Simulation summary

Crystal & Space group & Theory & Mean atomic volume [Å³ per atom] \\
\hline
Cs$_{6}$InSb$_{3}$ & P2$_{1}$/m & r²SCAN+rVV10 & 45 \\
Nb2RuB2 & P4/mnc & r²SCAN & 12 \\